Computed values

Compound, Space group, Case, Functional, Remark, Result, lab value
Hf3C2Sb, P6_3/mmc, "V_Hf (q = 0) defect (3-fold site), simulation box of 48 atoms", TASK, -, density of states within about 0.4 eV of the Fermi level 0.301 states/eV per atom, -
Mg3Ru, I4/mmm, -, hybrid DFT (HSE06), -, density of states within about 0.4 eV of the Fermi level 0.420 states/eV per atom, -
LaYNiCu, Amm2, "neutral Ni-on-Cu antisite, 24-atom cell", DFT (LDA), -, density of states within about 0.4 eV of the Fermi level 0.851 states/eV per atom, -
ZrAg3S4, P-43m, "V_Ag (q = 0) defect, simulation box of 32 atoms", DFT (r2SCAN), -, density of states within about 0.4 eV of the Fermi level 0.684 states/eV per atom, -
LaAg2Al3, P6/mmm, "Hf_La defect, 1 in every 9 substituted", r²SCAN+SOC, -, density of states within about 0.4 eV of the Fermi level 0.287 states/eV per atom, -
V3InC2, P6_3/mmc, "v_In (q = 0) defect, simulation box of 48 atoms", DFT (LDA), -, density of states within about 0.4 eV of the Fermi level 0.657 states/eV per atom, -
potassium hexafluoroplatinate(V), R-3m, -, DFT (LDA), -, density of states within about 0.4 eV of the Fermi level 0.902 states/eV per atom, -
bcc iron, -, -, DFT-PBEsol, -, density of states within about 0.4 eV of the Fermi level 0.929 states/eV per atom; spin polarisation near the Fermi level 35.87 %; largest spin moment on one atom 2.142 μB, "ordered moment 2.22 μB (bcc, for Fe, polarised neutron diffraction)"
Pt3In2, P6_3/mmc, -, mBEEF, doubtful, density of states within about 0.4 eV of the Fermi level 0.213 states/eV per atom, -
Nb2MoZn, P4/mmm, -, DFT (r2SCAN), -, density of states within about 0.4 eV of the Fermi level 0.530 states/eV per atom, -
Ti3Al2, C2/m, -, N12, -, density of states within about 0.4 eV of the Fermi level 1.047 states/eV per atom; largest spin moment on one atom 0.000 μB, -
Ru2IrCuAl4, P4/mmm, "V_Ir (q = 0) defect, simulation box of 32 atoms", DFT-PBEsol, -, density of states within about 0.4 eV of the Fermi level 0.319 states/eV per atom, -
VB2, P-3m1, -, optB88-vdW, -, density of states within about 0.4 eV of the Fermi level 0.405 states/eV per atom, -
Ti3CoAl8, P2/m, "V_Ti (q = 0) defect (next to 12 Al), simulation box of 24 atoms", DFT-PBEsol, -, density of states within about 0.4 eV of the Fermi level 0.556 states/eV per atom, -
ordered TaW0.5Mo0.5N2, P3m1, -, DFT-PBEsol, -, density of states within about 0.4 eV of the Fermi level 0.302 states/eV per atom, -
LaScGa2, P4/mmm, -, vdW-DF, -, density of states within about 0.4 eV of the Fermi level 0.663 states/eV per atom, -
La2AsTe, P4/mmm, -, hybrid DFT (HSE06), -, density of states within about 0.4 eV of the Fermi level 0.364 states/eV per atom, -
Cu8In3Sn, P3m1, "V_In (q = 0) defect (next to 12 Cu, 1 In and 3 Sn), simulation box of 36 atoms", DFT-PBEsol, -, density of states within about 0.4 eV of the Fermi level 0.287 states/eV per atom, -
Ta4CuGa, I422, "neutral Ta vacancy, 24-atom cell", DFT (r2SCAN), -, density of states within about 0.4 eV of the Fermi level 0.736 states/eV per atom, -
Ni2CuSb, Fm-3m, "neutral Ni vacancy, 32-atom cell", r²SCAN+rVV10, -, density of states within about 0.4 eV of the Fermi level 0.489 states/eV per atom, -
Zr4GaGeC2, P-6m2, "neutral C vacancy, 32-atom cell", DFT (r2SCAN), -, density of states within about 0.4 eV of the Fermi level 0.404 states/eV per atom, -
Sr2Mg6Sn3, P31m, "Mg_Sn (q = 0) defect, simulation box of 33 atoms", DFT-PBEsol, -, density of states within about 0.4 eV of the Fermi level 0.380 states/eV per atom, -
YRuGa3, Pm-3m, "Ge substituting for Ga (14-fold site), 1 in 18", DFT (r2SCAN), -, density of states within about 0.4 eV of the Fermi level 0.376 states/eV per atom, -
TaW2MoS8, Cm, -, r²SCAN+D3(BJ), -, density of states within about 0.4 eV of the Fermi level 0.232 states/eV per atom, -
V4MoPt5, P4/mmm, "Au_Pt defect (site 2 of 3), with 20% gold", r²SCAN+SOC, -, density of states within about 0.4 eV of the Fermi level 0.791 states/eV per atom, -
ordered Ta0.6Nb0.4, I4/mmm, "Nb_Ta (q = 0) defect (next to 8 Nb), simulation box of 25 atoms", DFT (r2SCAN), -, density of states within about 0.4 eV of the Fermi level 1.322 states/eV per atom, -
Ta6VRu, I4/mmm, "Cu_Ru defect, 1 in every 4 substituted", DFT-PBEsol, -, density of states within about 0.4 eV of the Fermi level 0.977 states/eV per atom, -
TaGeTe4, Cmc21, -, DFT (r2SCAN), -, density of states within about 0.4 eV of the Fermi level 0.375 states/eV per atom, -
rutile VO2, P42/mnm, "S substituting for O, 1 in 16", WC, -, density of states within about 0.4 eV of the Fermi level 0.407 states/eV per atom; spin polarisation near the Fermi level 81.57 %; net spin moment of the cell 7.926 μB; largest spin moment on one atom 1.303 μB, -
iron disilicide, P4/mmm, "Os_Fe defect, 1 in every 8 substituted", r²SCAN+rVV10, -, density of states within about 0.4 eV of the Fermi level 0.380 states/eV per atom, -
LaScZn8Ga4, C2/m, -, hybrid DFT (HSE06), -, density of states within about 0.4 eV of the Fermi level 0.264 states/eV per atom; energy of mixing from ScZn4Ga2 and LaZn4Ga2 in the Cmmm structure 14.82 meV/atom, -
ordered Hf0.375Zr0.625N, P-1, -, vdW-DF2, -, density of states within about 0.4 eV of the Fermi level 0.320 states/eV per atom, -